DFT results

Ag1 Ga2 Zr1 [#123], +3% biaxial strain in the (001) plane by r2SCAN meta-GGA (remark: doubtful) → energy relative to the unstrained cell 15.66 meV/atom
Ag1 O1 Te1 [#1], -3% biaxial strain in the (001) plane by DFT (PBEsol) → energy relative to the unstrained cell 4.532 meV/atom, mean in-plane stress, positive in tension -1.212 GPa
Sn2As2Te5 [P-3m1], +2% biaxial strain in the (0001) plane by r²SCAN+rVV10 → energy relative to the unstrained cell 5.776 meV/atom, mean in-plane stress, positive in tension 1.525 GPa
delafossite CuInO2 [R-3m], +2.4% shear strain between [0001] and [1-100] by r²SCAN+D4+SOC → energy relative to the unstrained cell 0.439 meV/atom, shear stress 0.431 GPa
Ge3Si [P3m1], -1% biaxial strain in the (0001) plane by GFN1-xTB (tight binding) → energy relative to the unstrained cell 2.363 meV/atom, mean in-plane stress, positive in tension -1.623 GPa
Ag1 Al1 Se4 Si1 [#82], +2% uniaxial strain along [001], other dimensions held by r2SCAN meta-GGA → energy relative to the unstrained cell 1.624 meV/atom, uniaxial stress, positive in tension 1.048 GPa
Ni1 Si4 Ti1 [#166], -0.75% uniaxial strain along [11-20] by PET-OMat-S (machine-learned potential) → energy relative to the unstrained cell 0.307 meV/atom, uniaxial stress, positive in tension -0.917 GPa
wurtzite beryllium sulfide, +1% biaxial strain in the (0001) plane by r2SCAN meta-GGA → energy relative to the unstrained cell 2.005 meV/atom, mean in-plane stress, positive in tension 2.294 GPa
Mo3SSe4Te [Cm], -3.6% biaxial strain in the (100) plane, other dimensions held by DFT-LDA → energy relative to the unstrained cell 31.71 meV/atom, mean in-plane stress, positive in tension -7.690 GPa
ordered Sn$_{0.75}$Ge$_{0.25}$O$_2$ [#115], -1% biaxial strain in the (110) plane by PET-OMat-S+D3(BJ) (machine-learned potential) → energy relative to the unstrained cell 1.489 meV/atom, mean in-plane stress, positive in tension -1.827 GPa
Al3 As1 P2 [#44], +1.6% biaxial strain in the (001) plane by DFT-LDA → energy relative to the unstrained cell 3.858 meV/atom, mean in-plane stress, positive in tension 1.868 GPa
Cd1 S3 Te1 Zn3 [#156], -0.75% uniaxial strain along [1-100] by PET-MAD-S 1.6 (machine-learned potential) → energy relative to the unstrained cell 0.261 meV/atom, uniaxial stress, positive in tension -0.496 GPa
CdInGaSe2Te2 [C2], -2.4% uniaxial strain along [001] by r2SCAN meta-GGA → energy relative to the unstrained cell 1.593 meV/atom, uniaxial stress, positive in tension -0.660 GPa
Br4 In1 Na2 Tl1 [#10], +3% uniaxial strain along [100], other dimensions held by N12 → energy relative to the unstrained cell 1.612 meV/atom, uniaxial stress, positive in tension 0.726 GPa
β-lutetium pyrosilicate, +3% biaxial strain in the (100) plane, other dimensions held by PET-MAD-S 1.6 (machine-learned potential) → energy relative to the unstrained cell 21.00 meV/atom, mean in-plane stress, positive in tension 8.560 GPa
NiAs-type magnesium selenide, +1.5% biaxial strain in the (0001) plane by DFT (PBEsol) → energy relative to the unstrained cell 4.002 meV/atom, mean in-plane stress, positive in tension 2.110 GPa